Computed values

r2SCAN meta-GGA run on phenacite (Be2SiO4), (11-20) surface plane finished: surface energy = 1.8 J/m²
r2SCAN+rVV10 run on Cd3GeTe4 in No. 121 finished: energy of formation = -0.3 eV per atom
r2SCAN+rVV10 run on (010) La3GeTe2 surface in No. 70 finished: work function = 3.0 eV
r2SCAN meta-GGA run on Pt3InSn5 in C2/m finished: shear modulus = 42 GPa, Young's modulus = 111 GPa